* O vacancy in the interfacial region between Al2O3 and the In-terminated InP(001) substrate, 5.8 Å into the amorphous Al2O3 from interface 1, the upper cation-terminated (001) face of InP against Al2O3, total charge +1, reaction: H in the O vacancy → the vacancy + H on a nearby anion: HSE06 (remark: one path at one site in one model; not checked against measurements) forward barrier height 2.28 eV
* W diffusion along the (21-31) twin boundary in hcp Ru: r2SCAN (remark: this method missed its lab check) E_m of the substitutional W–Ru vacancy pair along [-12-1-3] 1.93 eV, migration barrier of the pair of substitutional W and a vacancy on Ru sites (in the plane, perpendicular to [-12-1-3]) 1.93 eV, diffusion barrier of the W interstitial or interstitialcy along [-12-1-3] 1.50 eV, migration barrier of the W interstitial or interstitialcy (in the plane, perpendicular to [-12-1-3]) 1.90 eV
* subsurface Si_i in Cu(100), 1.7 Si nm⁻², minimum-energy site for 2.15 Å ≤ depth ≤ 4.3 Å: rev-vdW-DF2 (remark: this method missed its lab check on pure metals; metastable, as a structure with a displaced host atom lies over 1 eV lower) absorption energy (Si taken from solid Si, negative if exothermic) 2.49 eV, ΔE vs. Si(ads) 2.46 eV
* amorphous In-Ga-Zn-O (In:Ga:Zn = 1:3:6), In atom (neighbours O at 2.10, 2.20, 2.25 and 2.27 Å; H at 1.78 Å; nearest metal Zn at 2.95 Å; 1.78 Å from the defect) at an O vacancy holding one H (charge -1; as H on metal; the missing O was bonded to 1 In, 1 Ga and 2 Zn; nearest metals Zn at 1.5 Å, Ga at 1.7 Å, Zn at 2.0 Å, In at 2.6 Å and Ga at 3.5 Å): LAK on r2SCAN geometries (remark: such values missed their lab check, which had only other elements; a learned potential made the glass; metals trap two of the electrons, and in HSE06 such forms are almost never as stable as charge +1) quadrupole coupling constant C_Q of ¹¹⁵In -348 MHz, electric field gradient asymmetry parameter 0.45
* SnF4 (001) surface, reaction SnH3* + F* + H2(g) → SnH4* + HF(g) at a top Sn atom (originally bonded to 6 F), 1.65 nm² surface cell: HSE06-D3(BJ)//r2SCAN+rVV10 (remark: not checked against measurements; a state may be metastable) ΔE_uptake of the ligand 1.04 eV
* amorphous In-Ga-O with In:Ga = 1:5, O atom (neighbours Ga at 1.86 Å (which has 5 O), Ga at 1.91 Å (4 O), Ga at 1.97 Å (6 O); 2.93 Å from the defect) at an O vacancy with one H 3.3 Å away (charge 0; as H on metal; the missing O was bonded to 3 Ga; the metals nearest to the vacant site are Ga at 1.4 Å, Ga at 1.8 Å, Ga at 2.2 Å, Ga at 3.2 Å and Ga at 3.6 Å): LAK on r2SCAN geometries (remark: not checked against measurements; a learned potential made the glass; this form is never the stable one in HSE06) oxygen-17 isotropic hyperfine coupling (HFC) -44.2 MHz, smallest-magnitude principal value of the ¹⁷O hyperfine tensor -31.7 MHz, ¹⁷O hyperfine tensor eigenvalue of second-largest magnitude -31.9 MHz, principal ¹⁷O hyperfine coupling constant of largest magnitude -69.1 MHz
* TS of the oxidative addition IrH(CO)3(g) + CH3OH(g) → IrH2(CH3O)(CO)3(g), singlet reaction channel: ωB97X-D3(BJ) breaking oxygen–hydrogen bond distance 1.37 Å, Mayer bond order for the O-H bond being cleaved 0.35, r_Ir–O (forming bond) 2.14 Å, Mayer's bond order for the nascent iridium-oxygen bond 0.44, r_Ir–H (forming bond) 1.67 Å, Mayer's bond order for the nascent iridium-hydrogen bond 0.53
* amorphous In-Ga-Zn oxide (In:Ga:Zn = 3:1:2), In atom (neighbours O at 2.16, 2.18, 2.20, 2.20, 2.22 and 2.30 Å; nearest metal In at 3.18 Å; 5.02 Å from the defect) at an O vacancy with one H 3.6 Å away (charge 0; as H on metal; the missing O was bonded to 3 In and 1 Ga; the metals nearest to the vacant site are Zn at 1.7 Å, Ga at 1.8 Å, In at 2.5 Å, Zn at 2.9 Å and Zn at 3.5 Å): LAK on r2SCAN geometries (remark: not checked against measurements; a learned potential made the glass; the isotropic part lacks core polarization; this form is never the stable one in HSE06) a_iso(¹¹⁵In) 150 MHz, principal hyperfine parameter A_ii of ¹¹⁵In (smallest in magnitude) 145 MHz, middle eigenvalue of the In-115 hyperfine matrix (ordered by magnitude) 145 MHz, ¹¹⁵In hyperfine coupling tensor principal component (largest in magnitude) 159 MHz
* bare (111) face of Cu2O, surface O atom (bonded to 3 Cu, and to Si of the adsorbate; 0.1 Å above the adsorbate-free surface's top heavy atom) beside reacted Si(nPr)Cl3 (split into C3H7Cl2Si (on Cu and O) and Cl (on Cu)), surface concentration Γ = 0.81 nm⁻²: HSE06 ΔSCF on r2SCAN+rVV10 geometries (remark: its lab check passed, but had no case like this; another termination may be more stable; the surface is metastable, as it has a lower form; includes a rearrangement of the slab; other products may be lower) O 1s core ionization energy (relative to the vacuum level of the surface with no adsorbate, calibrated using one experimental peak) 537.15 eV, O 1s binding energy shift relative to the substrate peak 1.47 eV
* bare molybdenum (110) substrate, band of the Si-H stretch of SiH bonded to three Mo (one mode per cell) at the reacting site after the step SiH4 → SiH3* + H*, cell area 1.1 nm²: r2SCAN+rVV10 (remark: such values missed their lab check in r2SCAN+rVV10; the product may have lower forms) ω_harm 2198 cm⁻¹, 0→1 transition wavenumber (Morse oscillator estimate) 2116 cm⁻¹, harmonic frequency with H replaced by D 1582 cm⁻¹
* Ge(100)(2×1) with 0.5 ML OH and 0.5 ML H paired on each dimer, with OH confined to one side of the row, W atom (in F5W; bonded to 5 F, and to O of the surface) of the adsorbed product of the step O-H* + WF6 → O-WF5* + HF, surface concentration Γ = 0.78 nm⁻²: r2SCAN ΔSCF on r2SCAN+rVV10 geometries (remark: not checked against measurements; the product may have lower forms; less sure, as electrons probably drifted into a level that the hole pulls down; less sure for a transition metal in a compound) ΔBE(W 4f7/2) vs. gas-phase WF6 (reference W bonded to 6 F) -5.19 eV, final-state relaxation contribution to the W 4f7/2 chemical shift from tungsten bonded to 6 fluorine atoms in the free WF6 molecule -3.52 eV
* gallium arsenide, Si-Zn pair (Si_{As}–Zn_{Ga}), charge -1, spin 1/2, about C3v symmetry, nucleus: Ga with 4 As at 2.45 to 2.46 Å, 6.18 Å from the atom with the most spin, mean of 3 alike: PBEsol on HSE06 geometries (remark: the isotropic part lacks core polarization) isotropic hyperfine parameter a(⁶⁹Ga) 27.2 MHz, anisotropic part (A∥ − a_iso)/2 of the ⁶⁹Ga hyperfine interaction 4.91 MHz
* bilayer of GaSe-type GaInS2 (S-Ga-In-S from the bottom) on SnS2 midway between AbC AccA and AbC BaaB stacking, stacking order: bottom → top, anions: uppercase, in-plane lattices: strained to match: optB86b-vdW (remark: not checked against measurements) energy relative to AbC AccA stacking 17.56 meV per unit cell, vdW gap d_vdW (atomic plane to atomic plane) 3.148 Å, potential step (top vacuum minus bottom vacuum) -330.2 mV
* enol form of acetylacetone adsorbed on the clean InAs(110) surface, molecular adsorption, coverage 0.64 nm⁻²: r2SCAN+rVV10 min. d(O–In), adsorbate O to surface In 2.31 Å, largest change in O–H bond distance upon adsorption -0.024 Å, largest change in C–O bond distance upon adsorption 0.019 Å, maximum change in C–C bond length upon adsorption -0.015 Å
* initially bare ZrN(100), after adsorbing 1.2 F per nm², 0.84 nm² cell: RPBE//r2SCAN+rVV10 electron work function 2.88 eV, modification-induced work function change, ΔΦ 0.76 eV
* HfSiO4 (I41/amd), vacancy of O next to interstitial H, charge -3: r2SCAN (remark: such values missed their lab check) defect-induced change in the 1s binding energy of one oxygen atom 2.3 Å from the center of the defect (initial-state model, relative to the perfect crystal) -1.39 eV, defect-induced change in the 1s binding energy of one oxygen atom 2.5 Å from the center of the defect (initial-state model, relative to the perfect crystal) -0.96 eV, initial-state O 1s BE shift vs. pristine bulk (one atom at 2.6 Å from the defect center, lower-valued of 2 distinct environments there) -1.49 eV, initial-state O 1s core-level binding energy shift relative to the pristine crystal for an atom 2.6 Å from the defect center (higher value of 2 inequivalent site types at that distance) -1.01 eV, defect-induced change in the 1s binding energy of one oxygen atom 2.7 Å from the center of the defect (initial-state model, relative to the perfect crystal) -1.13 eV, initial-state O 1s BE shift vs. pristine bulk (one atom at 2.9 Å from the defect center, lower-valued of 2 distinct environments there) -1.11 eV
* amorphous Sc2O3, one H2 molecule, at one cell's bottleneck, in a ring of 3 Sc and 3 O atoms, centred 1.8 Å from the nearest atom of the undisturbed glass, closest contact H to Sc 1.94 Å: transition-state theory on r2SCAN+rVV10 (remark: not checked against measurements; a learned potential made the glass; for the intact gas, which may also react with the glass; uncertain by an order of magnitude or more; a real film may be far more permeable) log₁₀[P/(mol m⁻¹ s⁻¹ Pa⁻¹)] (that cell, dilute gas, 25 °C) -49.5, log₁₀[P/(mol m⁻¹ s⁻¹ Pa⁻¹)] (that cell, dilute gas, 200 °C) -36.3, log₁₀[P/(mol m⁻¹ s⁻¹ Pa⁻¹)] (that cell, dilute gas, 400 °C) -29.7
* C1 N1 Ti2 (I4_1/amd), vacancy-mediated Na diffusion, alloy with ordered site occupancy, diffusing atom at a Ti lattice site, forming a pair with a missing Ti atom: RPBE on r2SCAN geometries (remark: not checked against measurements; activation energies built on it missed their lab check) migration barrier in all three dimensions 3.89 eV, energy of the highest solute–vacancy exchange transition state above the lowest-energy solute–vacancy pair 2.86 eV
* F⁻-induced cleavage of the Si-C bond of SiF3-C2H5 in water (cluster model of an as-deposited or plasma-treated low-k film), 3 additional explicit H₂O, etchant at 1 mol L⁻¹, associative reaction path: PBE0-D3(BJ)/SMD//B3LYP-D4 (remark: this method missed its lab check) Gibbs free energy barrier at 25 °C (largest rise from the reactants or any preceding minimum, including off-path minima) 126.5 kJ/mol, log10 of the reaction rate per bond in 1/s from the Eyring equation at 25 °C with 1 M etchant -9.4
* La,V-codoped polar orthorhombic HfO2 (Pca2₁) with 3.12% La and 3.12% V on the cation sites, zero stress, one Hf30LaVO64 special quasirandom structure (SQS): r2SCAN+rVV10 (remark: not checked against measurements) calculated VBM–CBM gap (counting any defect levels) 1.86 eV
* bare Pnma-NiSi(010) (shortest cell edge along b), N atom (in C6H18N3Sn; bonded to 2 C and Sn, and to Si of the surface; N-C 1.49 Å, N-Sn 2.30 Å, N-surface Si 1.89 Å) of reacted Sn(NMe2)4 (split into C6H18N3Sn (on Ni and Si) and C2H6N (on Si)), surface concentration Γ = 0.44 nm⁻²: RPBE ΔSCF on r2SCAN+rVV10 geometries (remark: not checked against measurements; the thin slab distorts; the surface is metastable, as it has a lower form; other products may be lower) vacuum-referenced N 1s binding-energy shift (using the adsorbate-free surface work function) relative to N bonded to 2 C and Sn in gaseous Sn(NMe2)4 0.63 eV
* antiparallel bilayer of GaSe-type AlS on HfS2 in AbC CbbC stacking, stacking order: bottom → top, anions: uppercase, in-plane lattices: strained to match: rev-vdW-DF2 (remark: not checked against measurements) energy relative to AbC AccA stacking 65.84 meV per unit cell, vdW gap d_vdW (atomic plane to atomic plane) 3.591 Å, potential step (top vacuum minus bottom vacuum) 151.7 mV
* gaseous Si(OH)(OtBu)2, name: bis(tert-butoxo)(hydroxo)silicon: binary-encounter-Bethe (BEB) theory on G0W0 levels//ωB97X-D3(BJ) (remark: this method missed its lab check) peak electron-impact total ionization cross section (TICS) 31.7 Å²
* iridium (Fm-3m), cleavage fracture on a (111) plane decorated with Al_Ir substitutional defects, Al areal density 3.91 nm⁻², i.e. 1 per 4 in-plane primitive cells, uncharged cell, interlayer spacing 2.22 Å at the cut: r2SCAN+rVV10 on r2SCAN geometries (remark: not checked against measurements) change in unrelaxed cleavage energy per Al atom with respect to the pristine crystal -0.10 eV, critical stress σ_c for rigid cleavage, estimated at the r²SCAN peak-stress opening 43.8 GPa, relative change in peak traction compared with the pure crystal, estimated at the r2SCAN peak opening -2.9 %
* gallium phosphide, Mg-vacancy pair (Mg_{Ga}–Vac_{P}), charge +1, spin 1/2, about C3v symmetry, nucleus: Ga with 4 P at 2.36 to 2.39 Å, 3.67 Å from the atom with the most spin, mean of 3 alike: HSE06 (remark: this charge is never the stable one; the isotropic part lacks core polarization) isotropic hyperfine parameter a(⁶⁹Ga) 13.0 MHz, anisotropic part (A∥ − a_iso)/2 of the ⁶⁹Ga hyperfine interaction 1.57 MHz
* C (Fd-3m), Ti on C's site, net spin 0 μB at charge 0 and 1 μB at charge -1: r2SCAN (remark: such values missed their lab check) energy released on relaxing charge state 0 from the equilibrium geometry of charge state -1 to its own 0.10 eV, S (q = 0, from the q = -1 geometry) 2.8, effective harmonic phonon energy of the q = 0 potential energy curve in the 0/-1 configuration coordinate diagram 36 meV, energy released on relaxing charge state -1 from the equilibrium geometry of charge state 0 to its own 0.67 eV, S (q = -1, from the q = 0 geometry) 21, effective harmonic phonon energy of the q = -1 potential energy curve in the 0/-1 configuration coordinate diagram 31 meV
* gaseous NH2Br, name: bromoamine: binary-encounter-Bethe (BEB) theory on G0W0 levels//ωB97X-D3(BJ) (remark: not checked against measurements) Maxwellian EII rate coefficient at kT_e = 2 eV 2.1e-16 m³/s, Maxwellian EII rate coefficient at kT_e = 3 eV 1.7e-15 m³/s, Maxwellian EII rate coefficient at kT_e = 5 eV 1.1e-14 m³/s, Maxwellian EII rate coefficient at kT_e = 10 eV 5.2e-14 m³/s
* ordered In0.75Al0.25As (P-43m), Gd on the Al site (Gd_{Al}), alloy with ordered site occupancies: HSE06 sole stable charge state 0.00 e
* (775) nickel surface (Fm-3m), vicinal to (111), no surface reconstruction: RPBE on rescaled PBEsol geometries (remark: not checked against measurements) work function 4.66 eV [expt.: Ni (Fm-3m): work function = 5.22 eV]
* wurtzite-type Ga0.67Sc0.33N(0001) capacitor with Al-terminated RuAl(001) electrodes at zero bias, 8-cation-layer monodomain film, minority cations ordered in zigzag chains, sharp interfaces, CsCl-structure RuAl electrodes strained to the film lattice: spin-polarized r2SCAN+rVV10 on geometries relaxed without spin (remark: the same calculation in HSE06 missed its lab check) electron barrier Φ_e at the interface with negative bound polarization charge 1.21 eV, φ_Bn at the interface where P points from the film into the electrode 1.01 eV, hole SBH at the interface on the tail side of the polarization vector 2.27 eV, hole barrier height for polarization directed toward the interface 2.47 eV
* amorphous In-Ga-O with In:Ga = 1:2, O atom (bonded to 2 In and 1 Ga; to 3 In and 1 Ga without the defect; 3.18 Å from the defect) at interstitial H (charge -1; as a hydroxyl; nearest metals Ga at 2.3 Å, Ga at 2.5 Å, Ga at 2.5 Å, Ga at 2.6 Å and In at 3.0 Å): r2SCAN (remark: such values missed their lab check; a learned potential made the glass; metals trap two of the electrons, and in HSE06 such forms are almost never as stable as charge +1; includes a lasting rearrangement of the glass) ¹⁷O NMR quadrupolar coupling parameter C_Q 3.68 MHz, electric field gradient asymmetry parameter 0.42
* O diffusion along the coincidence interface of Cu(111) with β-Si3N4(0001), matched at 9:1 surface cells, rotated by 0°, Si3N4 strained by -0.3% and -0.3%: PBEsol (remark: the same calculation in r2SCAN missed its lab check; an idealized interface) segregation energy from the Cu lattice interior, most stable bulk site as reference (negative = stable segregation) -2.68 eV